DFT results

ordered In1.5Ga0.5O3 in R3, shear strain of +2.4% between the [0001] and [11-20] directions; PBE; calculated minimum vertical band gap 1.245 eV
BP in P63mc, on the lattice of BAs; PBE+D3; mean clamped-ion dielectric constant 9.208; vs experimental value: unstrained BP (zinc-blende, F-43m): electronic permittivity = 8.2
ordered Sn1.5Si0.5C in P3m1; LDA; density of states N(E) averaged over approximately EF ± 0.2 eV 0.298 states/eV per atom
CaZn2 in P63/mmc; PBEsol; calculated E_gap 0.00 eV
ordered GeSe0.5Te0.5 in R-3m; RPBE; calculated minimum vertical band gap 0.356 eV
ordered Sc0.75In0.25N in Pmmm, shear strain of +4.5% between the [100] and [010] directions; PBEsol0; calculated E_gap 2.33 eV
ordered Sc0.6In0.4N in I4/mmm; PBE0; calculated minimum vertical band gap 2.123 eV
SbNbSe2Te2 in P-6m2; PBEsol (remark: doubtful: it includes the strain energy of another functional's geometry); ΔEf -0.32 eV atom⁻¹